Computed values

With PBE0-D3(BJ), we obtain for the gas-phase reaction MgCp2(py) → MgCp2 + pyridine (py: pyridine) (remark: not checked against measurements) a bond dissociation enthalpy, ΔH_298 of 38.3 kJ mol⁻¹ and a reaction entropy change at 298 K, 1 bar of 144 J/(mol K). Calculations on a Ga atom (neighbours O at 1.80, 1.82 and 1.86 Å; H at 1.68 Å; nearest metal Zn at 2.88 Å; 1.68 Å from the defect) at an O vacancy holding one H (charge +1; as H on metal; the missing O was bonded to 1 In, 1 Ga and 2 Zn; nearest metals Zn at 1.9 Å, Ga at 1.9 Å, In at 2.2 Å, Zn at 2.4 Å and In at 3.4 Å) in a-In–Ga–Zn–O with cation ratio In:Ga:Zn = 1:1:2 with LAK on r2SCAN geometries (remark: such values missed their lab check; a learned potential made the glass; the sign means little, as η is near 1) yield a ⁷¹Ga quadrupole coupling constant (C_Q) of 16.0 MHz and an asymmetry parameter η of the electric field gradient tensor of 0.93. Calculations on the reaction RuCp2 → Ru(C5H5)* + C5H5* (RuCp2 = bis(cyclopentadienyl)ruthenium) on amorphous Al2O3 with 7.2 OH per 100 Å² of surface (1.11 nm² slab cell, gas phase at 10 Pa) with transition-state theory on r2SCAN+rVV10 (remark: this method missed its lab check on sticking probabilities; a higher saddle may lie on the way; one patch of a glass that a learned potential made; the product can fall back, so it assumes a further step that takes 1 s; the saddle covers only part of the step; the saddle may be that of another motion; the slab has a lower form; with estimated vibrations) yield a log10 of the net rate per site in s⁻¹ at 150 °C, for this reaction in the absence of competing ones of -37.7, a log10 of the net rate per site in s⁻¹ at 250 °C, for this reaction in the absence of competing ones of -33.1, a log10 of the net rate per site in s⁻¹ at 350 °C, for this reaction in the absence of competing ones of -30.0 and a log10 of the net rate per site in s⁻¹ at 450 °C, for this reaction in the absence of competing ones of -27.8. Calculations on gaseous PhCF3 (name: trifluoromethylbenzene) with binary-encounter-Bethe (BEB) theory on Hartree-Fock orbitals with an ωB97M-V threshold (remark: not checked against measurements) yield a total electron ionization cross section at 70 eV of 15.0 Å², a total electron ionization cross section at 100 eV of 15.3 Å², a total electron ionization cross section at 200 eV of 13.0 Å², a total electron ionization cross section at 500 eV of 8.06 Å² and a total electron ionization cross section at 1000 eV of 5.01 Å².